First-principles data

Q: What does r2SCAN give for La2YB10O19 (C2)?
A: The spin polarisation of current is 100 %.

Task: estimate the r²SCAN+rVV10 result for CsCuCrTeSe2 (P21/m).
Answer: spin polarisation of current -4 %